DFT results

An O atom (bonded to 2 In and 2 Zn; 3.76 Å from the defect) at interstitial H (charge +1; as a hydroxyl; nearest metals Zn at 2.5 Å, Zn at 2.6 Å, Zn at 2.6 Å, In at 2.7 Å and In at 3.2 Å) in InGaZnO₄ (amorphous, low density, 5.24 g/cm³) was studied in r²SCAN (remark: such values missed their lab check; a learned potential made the glass; includes a lasting rearrangement of the glass), where its ¹⁷O QCC (C_Q) equals 2.61 MHz and its quadrupolar asymmetry equals 0.25.